Computed values

A neutral Nb vacancy (site 2 of 4) in Nb4WCr3N4 (space group P4mm) (48-atom cell, from the pure elements) was studied in r²SCAN+rVV10, where its defect formation enthalpy ΔHf equals 3.68 eV.

Within HSE06, Co3 Fe2 Ni2 Pt1 (space group #65) (remark: doubtful: the cell isn't fully relaxed) is found to have a cell volume per atom of 12.4 Å³/atom.

A film with its surfaces parallel to the (001) planes of Cr1 W1 (slab thickness ca. 13 Å, Miller indices {110} referred to the underlying cubic lattice) was studied in HSE06, where its electronic density of states near the Fermi level (within about 0.2 eV) equals 0.489 states/eV per atom.

The point defect Vac_Se (q = 0) (site 1 of 2) in S1 Se2 Te3 Zn6 (space group #6) (24-atom supercell, referenced to the pure elements) was studied in r2SCAN (remark: doubtful: it includes the strain energy of another functional's geometry), where its defect formation enthalpy ΔHf equals 3.66 eV.

Within PBEsol, the (001) surface of Au1 Ca4 Pt1 (space group #15) (5.5-Å-thick slab) is found to have a surface energy γ of 0.69 J/m².

Fe3 La1 Ta2 (space group #123) was studied in r²SCAN+rVV10, where its electronic density of states near the Fermi level (within about 0.2 eV) equals 0.693 states/eV per atom.

Sb substituting for P in FePdP (space group P4/nmm) (1 in 8) was studied in PBEsol, where its electronic density of states near the Fermi level (within about 0.4 eV) equals 0.878 states/eV per atom, its electron spin polarization in an energy window around EF equals -41.25 %, its net spin magnetic moment per cell equals 5.127 μ_B and its largest atomic spin magnetic moment equals 0.702 μ_B.

Pb2 S1 Se2 Sn1 (space group #164) was studied in HSE06, where its calculated lowest direct band-gap energy E_dir equals 0.415 eV.